formula	symmetry	case	theory	remark	result
Al₄CuPt	C2/m, #12	-	DFT (PBEsol)	-	computed bandgap 0.00 eV
Ni₂Si	I4/mmm, #139	-	DFT (PBEsol)	-	N(E) within ~0.4 eV of EF 0.532 states/eV per atom
HgCs₂Br	Cmcm, #63	-	r2SCAN meta-GGA	-	lattice parameter a 5.215 angstrom; lattice constant b 29.86 angstrom; c lattice constant 5.230 angstrom; density 4.456 g/cm³; mean nearest-neighbor separation 3.482 angstrom; shortest interatomic distance 3.043 angstrom
VNiSi	Pnma	(010) surface, 5.3 Å film	DFT (PBEsol)	doubtful	N(E) within ~0.2 eV of EF 0.977 states/eV per atom; DOS spin polarization near EF 17.27 %; maximum local spin moment 1.150 μ_B
Ca₃N₂	R3̄c, #167	(101̄0) surface, 3.5 Å film	DFT (PBEsol)	-	surface energy per unit area 0.73 J/m^2
Sn₂TaSSe₅	P3m1, #156	neutral V_Se (site 4 of 5), 36-atom cell, from the pure elements	HSE06+D3(BJ)	doubtful: it includes the strain energy of another functional's geometry	formation energy E_f 1.86 eV
Ga₂RuHf₆	P6̄2m, #189	Pb_Ga, 1 in 6	DFT (PBEsol)	-	N(E) within ~0.4 eV of EF 0.918 states/eV per atom
fergusonite YNbO4	C2/c	Lu substituting for Nb, 1 in 4	vdW-DF2	-	net magnetic moment of the simulation cell (spin only) 2 μ_B; maximum local spin moment 0.430 μ_B